| crystal | space group | case | functional | remark | avg. 1NN radial relaxation around the defect (+ outward, − inward) [Å] | maximum host-atom displacement [Å] |
|---|---|---|---|---|---|---|
| HfMoSi4 | P4/mmm, No. 123 | v(Si)[0] center (9-fold site), 24-atom cell | r2SCAN | - | -0.013 | 0.027 |
| MgCr2Te4 | Fd-3m, No. 227 | v(Cr)[0] center, 28-atom cell | r2SCAN | - | 0.102 | 0.134 |
| Ti2IrRh9 | P4/mmm | neutral Ti vacancy, 48-atom cell | r2SCAN | - | -0.015 | 0.078 |
| Be3HgZn2Te6 | P3m1 | neutral Te vacancy (next to 3 Be and 1 Hg), 36-atom cell | r2SCAN | - | -0.397 | 2.821 |
| Cd6SSe2Te3 | P-4m2, No. 115 | v(Se)[0] center, 24-atom cell | r2SCAN | - | 0.004 | 0.825 |
| SrCu2SnSb2 | P-3m1, No. 164 | Sn(Sr)[0] center, 24-atom cell | r2SCAN | - | -0.003 | 0.032 |
| Tb2Co2I | P63/mmc | neutral I vacancy, 30-atom cell | PBEsol | - | 0.004 | 0.026 |
| Zr2Pd2Ag2InAl | P-4m2, No. 115 | Al(In)[0] center, 32-atom cell | r2SCAN | - | -0.051 | 0.112 |
| Mg3Ni2Ga | Fd-3m, No. 227 | Mg(Ni)[0] center, 24-atom cell | r2SCAN | - | 0.079 | 0.146 |
| In3Al4As5Sb2 | Cm, No. 8 | Sb(As)[0] center (site 4 of 5), 42-atom cell | r2SCAN | - | 0.132 | 0.146 |
| SrIrCuZn | R3m, No. 160 | Ir(Zn)[0] center, 32-atom cell | r2SCAN | - | 0.020 | 0.066 |
| cuprous hexafluoroantimonate | Fm-3m, No. 225 | v(F)[0] center, 32-atom cell | r2SCAN | - | -0.005 | 0.285 |
| ordered AlP0.5As0.5 | P3m1, No. 156 | v(As)[0] center (site 4 of 4), 64-atom cell | r2SCAN | - | -0.172 | 0.269 |
| NbSe2ICl | P-1 | neutral I-on-Cl antisite, 30-atom cell | r²SCAN+D3(BJ) | - | 0.066 | 0.154 |
| RuNi3Si4 | R3, No. 146 | Ni(Ru)[0] center, 32-atom cell | r2SCAN | - | -0.043 | 0.073 |
| PdMoP2 | P6_3/mmc, No. 194 | v(P)[0] center, 32-atom cell | r2SCAN | - | 0.026 | 0.106 |
| Ti4AuGaC2 | P-6m2, No. 187 | v(C)[0] center, 32-atom cell | r2SCAN | - | 0.066 | 0.081 |
| FeCoGa2 | P4/mmm, No. 123 | v(Fe)[0] center, 32-atom cell | r2SCAN | doubtful | -0.118 | 0.175 |
| Co6Ni3Cu | Amm2 | neutral Co vacancy (next to 7 Co, 1 Cu and 4 Ni), 30-atom cell | r2SCAN | - | -0.025 | 0.068 |
| HfGaAl2 | I4/mmm, No. 139 | v(Hf)[0] center, 36-atom cell | r2SCAN | - | -0.056 | 0.206 |
| Ge2Si | C222_1, No. 20 | v(Ge)[0] center (site 1 of 3), 24-atom cell | r2SCAN | - | 0.005 | 0.737 |
| Pt2Al3 | P-3m1 | neutral Pt-on-Al antisite (11-fold site), 45-atom cell | r2SCAN | - | -0.003 | 0.240 |
| Ti2Co2Ni2GaAl | P-4m2, No. 115 | v(Ti)[0] center (site 2 of 2), 32-atom cell | r2SCAN | - | 0.015 | 0.040 |
| Pt2CuGa | I4/mmm, No. 139 | Cu(Pt)[0] center, 32-atom cell | r2SCAN | - | -0.029 | 0.070 |
| ScRuPtSn | I-4m2, No. 119 | Sc(Sn)[0] center, 32-atom cell | r2SCAN | - | -0.011 | 0.044 |
| Zr3W3Al2C4 | P3m1, No. 156 | W(Zr)[0] center (site 3 of 3), 48-atom cell | r2SCAN | - | -0.072 | 0.100 |
| Fe15Co | Pm-3m, No. 221 | v(Fe)[0] center (site 1 of 4), 32-atom cell | PBEsol | - | -0.062 | 0.062 |
| NBT | P4mm, No. 99 | v(Na)[0] center, 40-atom cell | r2SCAN | - | 0.091 | 0.180 |
| Ti2Mo2SSe7 | P3m1 | neutral Ti vacancy (site 2 of 2), 36-atom cell | r²SCAN+D3(BJ) | - | 0.455 | 1.154 |
| Y5ZrSb6 | C2/m, No. 12 | Zr(Y)[0] center (site 2 of 3), 36-atom cell | r2SCAN | - | -0.081 | 0.089 |
| Gd6BiO12 | R-3, No. 148 | v(O)[0] center (next to 1 Bi), 38-atom cell | PBEsol | - | 0.184 | 0.250 |
| ScHfIrRh | F-43m, No. 216 | Ir(Hf)[0] center, 32-atom cell | r2SCAN | - | 0.102 | 0.200 |